rMS-RPBEl gives Hf4Pt3Pd [Pm] a ΔEf of -1.08 eV per atom.
PBEsol predicts that Ag3BiSe4 [C2/m] has a ΔEf of -0.13 eV per atom.
BLYP gives TiTa3Si2C6 [P3m1] (remark: doubtful: it includes the strain energy of another functional's geometry) a ΔEf of -0.19 eV per atom.
r2SCAN predicts that Ga2Al5As7 [R3m] has a ΔEf of -0.58 eV per atom.
PET-OMat-S (machine-learned potential) gives Rh7Zn [Fm-3m] a ΔEf of -0.08 eV per atom.
PBEsol gives Sc2Ag [I4/mmm] a ΔEf of -0.15 eV per atom.
r2SCAN predicts that Al3PO7 [R3m] has a ΔEf of -3.11 eV per atom.
rMS-RPBEl gives Mo3RhPt2 [P3m1] (remark: doubtful: it includes the strain energy of another functional's geometry) a ΔEf of 0.03 eV per atom.
r²SCAN+D3(BJ) gives C32H34N2O2Te2 [P-1] a ΔEf of -0.12 eV per atom.
HSE06 gives CeP5 [P21/m] (remark: doubtful: it includes the strain energy of another functional's geometry) a ΔEf of -0.70 eV per atom.
r²SCAN+rVV10 gives NbW2Re4 [I4mm] (remark: doubtful: it includes the strain energy of another functional's geometry) a ΔEf of 0.06 eV per atom.
PBEsol gives MgFeSn2O6 [R3] a ΔEf of -1.73 eV per atom.
r²SCAN+rVV10 predicts that HfPdCo [I4mm] has a ΔEf of -0.42 eV per atom.
vdW-DF gives Ag6PO5Br [F-43m] a ΔEf of -0.78 eV per atom.
PBEsol gives Ta6CuC3S6 [C2/m] a ΔEf of -0.93 eV per atom.
PET-MAD-S 1.6 (machine-learned potential) gives WReS2Te2 [P-3m1] (remark: doubtful: it includes the strain energy of another functional's geometry) a ΔEf of -0.29 eV per atom.
r²SCAN+rVV10 gives H4SnNCl3 [R3] a ΔEf of -0.84 eV per atom.
PBEsol predicts that Ti5WRu4 [P4/mmm] has a ΔEf of -0.60 eV per atom.
r2SCAN predicts that Zr2Pt6B [Fm-3m] has a ΔEf of -0.80 eV per atom.
HSE06 gives RbLiHgTe2 [I-4m2] a ΔEf of -0.88 eV per atom.
PBEsol predicts that TaW3NiSi7 [Pmm2] has a ΔEf of 0.04 eV per atom.
RPA@PBEsol gives MnSi [Pm-3m] (remark: doubtful: it includes the strain energy of another functional's geometry) a ΔEf of -0.23 eV per atom. Measurements on MnSi (P213) find a formation enthalpy of -0.314 eV/atom (298 K).
PBEsol gives Ga4AlAs2Sb3 [Imm2] a ΔEf of -0.19 eV per atom.
r²SCAN+D4 gives AgAuS [C2/c] (remark: doubtful: it includes the strain energy of another functional's geometry) a ΔEf of -0.10 eV per atom.